DFT results

At the r2SCAN meta-GGA level, AgAu4Sn in C2/m shows an Ag–Au nearest-neighbor distance of 2.91 Å and an Au–Sn nearest-neighbor distance of 2.96 Å.

According to r2SCAN meta-GGA, Sc$_{12}$Co$_6$Sn in Im$\bar{3}$ has a smallest cobalt–cobalt separation d$_{min}$ of 2.13 Å, a Sc–Co nearest-neighbor distance of 2.46 Å and a Sc–Sn nearest-neighbor distance of 3.21 Å.

At the r2SCAN+rVV10 level, Rb$_4$Au$_6$S$_5$ in P$\bar{6}$2c shows an Au–S nearest-neighbor distance of 2.31 Å and a Rb–S nearest-neighbor distance of 3.25 Å.

At the r2SCAN+rVV10 level, C32H28N4NiO8 in P-1 shows a Ni–O nearest-neighbor distance of 2.05 Å.

At the r2SCAN+rVV10 level, C$_{10}$H$_{18}$OS$_4$ in P2$_1$ shows a C–H nearest-neighbor distance of 1.09 Å, a C–O nearest-neighbor distance of 1.21 Å and a C–S nearest-neighbor distance of 1.80 Å.

According to r2SCAN meta-GGA, Ba2Sr3Al5Sn in P-6m2 has a smallest aluminum–aluminum separation d$_{min}$ of 2.70 Å, a Sr–Al nearest-neighbor distance of 3.42 Å, a Sr–Sn nearest-neighbor distance of 3.42 Å and a Ba–Al nearest-neighbor distance of 3.66 Å.

At the r2SCAN meta-GGA level, Ba$_2$AuGa$_7$ in P4mm shows a smallest gallium–gallium separation d$_{min}$ of 2.63 Å, an Au–Ga nearest-neighbor distance of 2.64 Å and a Ba–Ga nearest-neighbor distance of 3.44 Å.

According to r2SCAN meta-GGA, Ca$_2$GdTaO$_6$ in Pc has a Ta–O nearest-neighbor distance of 1.97 Å, a Ca–O nearest-neighbor distance of 2.25 Å and a Gd–O nearest-neighbor distance of 2.26 Å.

At the r2SCAN+rVV10 level, C$_{10}$H$_{12}$MnN$_2$O$_6$ in C2/c shows a N–H nearest-neighbor distance of 1.02 Å, a H–C nearest-neighbor distance of 1.09 Å, a C–O nearest-neighbor distance of 1.25 Å and a Mn–O nearest-neighbor distance of 2.15 Å.

According to r2SCAN meta-GGA, Sc6RhCu5 in Cmmm has a Sc–Cu nearest-neighbor distance of 2.78 Å and a Sc–Rh nearest-neighbor distance of 2.79 Å.

At the r2SCAN meta-GGA level, RbRh$_5$S$_8$ in C2/m shows a Rh–S nearest-neighbor distance of 2.31 Å and a Rb–S nearest-neighbor distance of 3.34 Å.

At the r2SCAN+U+rVV10 level, Cs2CdCrBr6 in I4/mmm shows a Cr–Br nearest-neighbor distance of 2.55 Å, a Cd–Br nearest-neighbor distance of 2.63 Å and a Cs–Br nearest-neighbor distance of 3.82 Å.

At the r2SCAN meta-GGA level, Mg$_4$In$_3$Sn$_2$ in P$\bar{1}$ shows a Mg–Sn nearest-neighbor distance of 3.07 Å and a Mg–In nearest-neighbor distance of 3.12 Å.

At the r2SCAN meta-GGA level, Pd$_6$PtAg in Fm$\bar{3}$m shows a Pd–Ag nearest-neighbor distance of 2.78 Å, a smallest palladium–palladium separation d$_{min}$ of 2.78 Å and a Pd–Pt nearest-neighbor distance of 2.78 Å.

According to r2SCAN+rVV10, LaAgBiSb in P4/nmm has an Ag–Sb nearest-neighbor distance of 2.88 Å, a smallest bismuth–bismuth separation d$_{min}$ of 3.16 Å and a La–Sb nearest-neighbor distance of 3.30 Å.

At the r2SCAN+U level, Ca$_2$FeTeO$_6$ in P$\bar{1}$ shows a Te–O nearest-neighbor distance of 1.92 Å, a Fe–O nearest-neighbor distance of 2.02 Å and a Ca–O nearest-neighbor distance of 2.30 Å.